Computed values

DFT (r2SCAN) run on monoclinic AgCu2Ge (silver copper germanide) (Pm, No. 6), on the lattice of AgCu2Sn finished: computed band gap = 0.00 eV